DFT-r2SCAN gives ordered Ba₀.₅Sr₀.₅SbO₃ [Cm, No. 8] an onset of strong absorption (10 per μm) of 2.091 eV, a reflectance at 589 nm of 31.65 %, a refractive index at 193 nm of 2.278 and an extinction coefficient at 193 nm of 0.755.
DFT-PBEsol gives Ga₂HfO₅ [Cmcm, No. 63] an onset of strong absorption (10 per μm) of 4.662 eV, a reflectance at 589 nm of 12.56 %, a refractive index at 589 nm of 2.098, an extinction coefficient at 589 nm of 0.000, a refractive index at 193 nm of 2.314 and an extinction coefficient at 193 nm of 0.978.
r²SCAN+rVV10 gives SiH4 [C2/c] an onset of strong absorption (10 per μm) of 7.344 eV, a reflectance at 589 nm of 4.974 %, a refractive index at 589 nm of 1.574, an extinction coefficient at 589 nm of 0.000, a refractive index at 193 nm of 1.978 and an extinction coefficient at 193 nm of 0.000.
DFT-HSE06 gives BeCaS₄Zn₂ [I4̄2m, No. 121] an onset of strong absorption (10 per μm) of 4.479 eV, a reflectance at 589 nm of 15.58 %, a refractive index at 589 nm of 2.304, an extinction coefficient at 589 nm of 0.000, a refractive index at 193 nm of 2.919 and an extinction coefficient at 193 nm of 1.953.
DFT-PBEsol predicts that Mg₂S₅Se₂Zn₅ [Cm, No. 8] has an onset of strong absorption (10 per μm) of 3.330 eV, a reflectance at 589 nm of 22.00 %, a refractive index at 589 nm of 2.755, an extinction coefficient at 589 nm of 0.167, a refractive index at 193 nm of 2.120 and an extinction coefficient at 193 nm of 1.968.
DFT-r2SCAN predicts that Mg2WO5 [Cmcm] has an onset of strong absorption (10 per μm) of 3.906 eV, a reflectance at 589 nm of 13.79 %, a refractive index at 589 nm of 2.182, an extinction coefficient at 589 nm of 0.000, a refractive index at 193 nm of 1.447 and an extinction coefficient at 193 nm of 0.794.
DFT-r2SCAN predicts that La₂MgO₆Zr [R3̄, No. 148] (biaxial ε_∥ = +0.5%, (0001) plane) has an onset of strong absorption (10 per μm) of 5.162 eV, a reflectance at 589 nm of 13.59 %, a refractive index at 589 nm of 2.168, an extinction coefficient at 589 nm of 0.000, a refractive index at 193 nm of 2.433 and an extinction coefficient at 193 nm of 1.038.
TASK predicts that Ge₂PbSi₅ [Pmm2, No. 25] (under an applied pressure of 6 GPa) (remark: doubtful: so small a gap may close between the k-points) has an onset of strong absorption (10 per μm) of 2.444 eV, a reflectance at 589 nm of 36.51 %, a refractive index at 589 nm of 4.041, an extinction coefficient at 589 nm of 0.220, a refractive index at 193 nm of 1.416 and an extinction coefficient at 193 nm of 2.882.
rMS-RPBEl gives In₂S₂SeTeZn [P1, No. 1] an onset of strong absorption (10 per μm) of 2.463 eV, a reflectance at 589 nm of 25.93 %, a refractive index at 589 nm of 3.061, an extinction coefficient at 589 nm of 0.196, a refractive index at 193 nm of 1.911 and an extinction coefficient at 193 nm of 1.940.
HSE06+D3(BJ) predicts that anorpiment (diarsenic trisulfide) (under an applied pressure of 2 GPa) has an onset of strong absorption (10 per μm) of 3.159 eV, a reflectance at 589 nm of 24.45 %, a refractive index at 589 nm of 2.956, an extinction coefficient at 589 nm of 0.000, a refractive index at 193 nm of 2.374 and an extinction coefficient at 193 nm of 2.124. In the lab, As2S3 (amorphous) at ambient pressure shows a refractive index of 2.4 (fiber glass).
MGGAC predicts that AgBaPSe₄ [I4̄, No. 82] has an onset of strong absorption (10 per μm) of 3.448 eV, a reflectance at 589 nm of 16.54 %, a refractive index at 589 nm of 2.371, an extinction coefficient at 589 nm of 0.001, a refractive index at 193 nm of 1.820 and an extinction coefficient at 193 nm of 1.137.
B3PW91 gives GeO₅Sc₂Sn [P3m1, No. 156] an onset of strong absorption (10 per μm) of 0.859 eV, a reflectance at 589 nm of 18.81 %, a refractive index at 589 nm of 2.387, an extinction coefficient at 589 nm of 0.537, a refractive index at 193 nm of 2.416 and an extinction coefficient at 193 nm of 1.381.